DFT results

In2GaAs3 (P63mc, hexagonal) / DFT (LDA) / enthalpy of formation -0.21 eV/atom
Cu2InGaO4 (P-3m1, trigonal) / SevenNet-0 (machine-learned potential) / enthalpy of formation -1.22 eV/atom